MN12-L run on ZrSc5P6 in C2/m (remark: doubtful) finished: electronic density of states near the Fermi level (within about 0.4 eV) = 0.186 states/eV per atom
DFT-r2SCAN run on Al2Pd in Fm-3m, In replacing Al, 1 in every 32 substituted (remark: doubtful) finished: electronic density of states near the Fermi level (within about 0.4 eV) = 0.328 states/eV per atom
DFT-PBEsol run on Al12Si in Im-3 (remark: doubtful) finished: electronic density of states near the Fermi level (within about 0.4 eV) = 0.443 states/eV per atom
SOGGA11 run on Ga4NP2Sb in Pmm2 finished: electronic density of states near the Fermi level (within about 0.4 eV) = 0.177 states/eV per atom
DFT-r2SCAN run on InRuZr6Si in P-6 finished: electronic density of states near the Fermi level (within about 0.4 eV) = 1.020 states/eV per atom, arithmetic mean of the Voigt and Reuss shear moduli = 48.70 GPa, Hill-averaged Young's modulus = 127.8 GPa, alloy formation enthalpy from the P-62m parent compounds Zr6RuSi2 and Zr6RuIn2 = -9.760 meV per atom, polycrystalline Poisson's ratio ν (Hill average) = 0.312, longitudinal wave velocity of the polycrystalline aggregate = 5.044 km/s
DFT-PBEsol run on In2Au7MnSb2 in I4/mmm, neutral Sb on the In site, 24 atoms/cell (remark: not the ground state) finished: electronic density of states near the Fermi level (within about 0.4 eV) = 0.449 states/eV per atom, electron spin polarization in an energy window around E_F = -15.58 %, total spin magnetic moment of the cell = 8.954 μB, largest single-site spin moment (m_max) = 4.182 μB
DFT-r2SCAN run on Al6FeY2 in Fm-3m (remark: doubtful) finished: electronic density of states near the Fermi level (within about 0.4 eV) = 0.367 states/eV per atom, electron spin polarization in an energy window around E_F = -32.14 %, arithmetic mean of the Voigt and Reuss shear moduli = 35.40 GPa, Hill-averaged Young's modulus = 93.32 GPa, c11 = 201.3 GPa, c12 = 27.63 GPa
HSE03 run on LaBaO in P4/nmm, S replacing O, 1 in every 8 substituted finished: electronic density of states near the Fermi level (within about 0.4 eV) = 1.040 states/eV per atom
SOGGA run on Pd4Yb3 in R-3, Ca replacing Yb, 1 in every 12 substituted finished: electronic density of states near the Fermi level (within about 0.4 eV) = 0.370 states/eV per atom
DFT-r2SCAN run on GaW2Si3 in P4mm, neutral Si vacancy defect (next to 4 Ga, 1 Si and 5 W), 24 atoms/cell finished: electronic density of states near the Fermi level (within about 0.4 eV) = 0.439 states/eV per atom
r²SCAN+SOC run on CaCu4Si3 in P4/mmm, Pb substituting for Si (5-fold site), 1 in 12 finished: electronic density of states near the Fermi level (within about 0.4 eV) = 0.328 states/eV per atom
DFT-PBEsol run on B19 PdTi in Pmma, Au replacing Pd, 1 in every 16 substituted finished: electronic density of states near the Fermi level (within about 0.4 eV) = 1.168 states/eV per atom
HISS run on ZnPdLa in P31m, Y replacing La, 1 in every 9 substituted finished: electronic density of states near the Fermi level (within about 0.4 eV) = 0.553 states/eV per atom
DFT-PBEsol run on Ag2Cu in P3m1, In substituting for Ag (site 6 of 6), 1 in 24 finished: electronic density of states near the Fermi level (within about 0.4 eV) = 0.290 states/eV per atom
BEEF-vdW run on Zr3TiN4 in I4/mmm, C substituting for N (next to 1 Ti and 5 Zr), 1 in 16 finished: electronic density of states near the Fermi level (within about 0.4 eV) = 0.404 states/eV per atom
DFT-PBEsol run on MoV3 in Fm-3m, W replacing Mo, 1 in every 8 substituted finished: electronic density of states near the Fermi level (within about 0.4 eV) = 1.356 states/eV per atom
DFT-r2SCAN run on CdFe2Mn in P4/mmm, Mg replacing Mn, 1 in every 8 substituted finished: electronic density of states near the Fermi level (within about 0.4 eV) = 0.730 states/eV per atom, electron spin polarization in an energy window around E_F = -58.46 %, total spin magnetic moment of the cell = 70.81 μB, largest single-site spin moment (m_max) = 3.821 μB
r²SCAN+SOC run on Cu4Ba2GeSb3 in C222, Pb replacing Sb (4-fold site), 1 in every 9 substituted finished: electronic density of states near the Fermi level (within about 0.4 eV) = 0.348 states/eV per atom
DFT-r2SCAN run on ordered Ta0.2Nb0.8C in R-3m, neutral Nb vacancy defect (site 1 of 2), 40 atoms/cell finished: electronic density of states near the Fermi level (within about 0.4 eV) = 0.304 states/eV per atom
DFT-PBEsol run on Bi5La3Mg in P63/mcm finished: electronic density of states near the Fermi level (within about 0.4 eV) = 0.563 states/eV per atom
LAK run on W3MoSi8 in Cmmm, Ge substituting for Si (next to 1 Mo, 5 Si and 4 W), 12.5% Ge finished: electronic density of states near the Fermi level (within about 0.4 eV) = 0.103 states/eV per atom
DFT-PBEsol run on Yb5Ag3 in Fmmm, neutral N interstitial, 32-atom cell (remark: doubtful: the average over energy may be far from the value at the Fermi level itself, and can even change the other way) finished: electronic density of states near the Fermi level (within about 0.4 eV) = 6.528 states/eV per atom
OFR2 run on ScGaAl in P-6m2 finished: electronic density of states near the Fermi level (within about 0.4 eV) = 0.368 states/eV per atom
DFT-r2SCAN run on TiSi3TaC5 in P3m1, Zr replacing Ta, 1 in every 4 substituted finished: electronic density of states near the Fermi level (within about 0.4 eV) = 0.195 states/eV per atom